| Compound | Case | Theory | Remark | Result |
|---|---|---|---|---|
| wet-etch reaction in which aqueous OH⁻ breaks the Si-Si bond of silicon modeled as a SiF3-SiH2SiH3 cluster | 3 further explicit waters, etchant at 1 mol/L, associative path | ωB97M-V/C-PCM//B3LYP-D4 | this method missed its lab check | reactant-complex free energy at 25 °C, referenced to the free reactants 38.0 kJ/mol; free energy of intermediate 1 (adduct) at 25 °C with respect to the separated reactants 12.7 kJ/mol; Gibbs free energy of the second intermediate (adduct) relative to the separated reactants at 25 °C -77.9 kJ/mol; relative free energy of TS3 with respect to the isolated reactants (Si-Si bond scission, at 25 °C) -18.2 kJ/mol; INT3 free energy at 25 °C referenced to infinitely separated reactants (after bond scission, with a new group on the reaction center) -32.1 kJ/mol; ΔG‡ of TS4 measured from the separated reactants at 25 °C (step with 2 H transfers) -29.8 kJ/mol |
| aqueous Zr-O scission with H2O2 as the etching species (no O-O cleavage, Zr(OH)F2-OZr(OH)3 cluster for ZrO2) | 3 further explicit waters, etchant at 1 mol/L, a path on which the metal first binds the new group | ωB97M-V/SMD//B3LYP-D4 | this method missed its lab check; includes the metal's uptake of water; the metal may hold too few waters; forms with a further bridge, which can be much lower, were left out | reactant-complex free energy at 25 °C, referenced to the free reactants -80.8 kJ/mol; Gibbs free energy change at 25 °C from the separated reactants to transition state 1 (Zr-O bond-forming step) -63.7 kJ/mol; free-energy difference at 25 °C (first intermediate, with the bond intact and a non-water entering group attached to the metal, minus separated reactants) -91.4 kJ/mol; relative Gibbs energy ΔG of INT2 (bond uncleaved, incoming non-water group bound to the metal, 25 °C, separated reactants as zero) -112.0 kJ/mol; relative free energy of TS3 (2 H transfers, 25 °C, isolated reactants = 0) -56.9 kJ/mol; IM3 free energy (ΔG) measured from the separate reactants at 25 °C with a new group other than water attached to the metal before bond cleavage -127.4 kJ/mol |